First-principles data

1. Cd2SnZnO4 in Pm, +1.2% biaxial strain in the (001) plane: r2SCAN+D3(BJ) strain energy 1.408 meV per atom, average in-plane stress (tensile positive) 1.424 GPa